Computed values

Task: estimate the transition-state theory on rev-vdW-DF2//r2SCAN+rVV10 result for the reaction MoCl5 → MoCl4* + Cl* at a full inhibitor layer of pyrrole (bound by pyrrole → C4H4N* + ½ H2; 4.6 per nm²), less one molecule per cell, on bare Mo(110) surface (1.54 nm² cell, gas at 10 Pa) (remark: not checked against measurements; the inhibitors move aside, over an unknown barrier; with estimated vibrations).
Answer: log10 of the forward rate per site in s⁻¹ at 400 °C, ignoring the reverse reaction 4.1

Q: What does transition-state theory on rev-vdW-DF2//r2SCAN+rVV10 give for the reaction BuPO3H2 → PC4H11O3(H)* (in which the surface's O-H bond parts, with what it took from the surface in brackets; BuPO3H2 = butylphosphonic acid) on amorphous WO3 slab with a surface OH density of 4.1 per nm², modeling the native oxide on tungsten (1.46 nm² cell, gas at 10 Pa) (remark: this method missed its lab check on sticking probabilities; no saddle was found; one patch of a glass that a learned potential made)?
A: The log10 of the forward rate per site in s⁻¹ at 250 °C, ignoring the reverse reaction is 4.3.

Task: estimate the transition-state theory on optB88-vdW//r2SCAN+rVV10 result for the reaction MoO2Cl2 → MoO2Cl* + Cl* at a full inhibitor layer of (dimethylamino)trimethylsilane (bound by SiMe3(NMe2) → SiC3H9* + C2H6N*; 1.3 per nm²), less one molecule per cell, on bare C54-TiSi2(001) (1.57 nm² cell, gas at 10 Pa) (remark: not checked against measurements; its electronic state is in doubt; the slab has a lower form; with estimated vibrations).
Answer: log10 of the forward rate per site in s⁻¹ at 400 °C, ignoring the reverse reaction 4.2

Task: estimate the transition-state theory on optB88-vdW//r2SCAN+rVV10 result for the reaction O-H* + Mo(C6H6)2 → O-Mo(C6H6)(C6H6·H)* on β-Si3N4(0001) with 6.0 × 10¹⁴ cm⁻² OH and 6.0 × 10¹⁴ cm⁻² NH (1.50 nm² cell, gas at 10 Pa) (remark: r2SCAN+rVV10 missed its lab check on sticking probabilities; a lower path may exist; a structure isn't fully relaxed; the slab has a lower form).
Answer: log10 of the forward rate per site in s⁻¹ at 250 °C, ignoring the reverse reaction -6.8

Task: estimate the transition-state theory on rev-vdW-DF2//r2SCAN+rVV10 result for the reaction O-H* + IiPr → O* and (IiPr·H)* (IiPr = 1,3-diisopropylimidazol-2-ylidene) on methylated a-SiO2 representing SiOCH, with surface densities of 2.8 nm⁻² for Si-CH3 and 1.4 nm⁻² for OH (1.45 nm² cell, gas at 10 Pa) (remark: this method missed its lab check on sticking probabilities; no saddle was found; one patch of a glass that a learned potential made; the slab may have a lower form).
Answer: log10 of the forward rate per site in s⁻¹ at 250 °C, ignoring the reverse reaction 4.3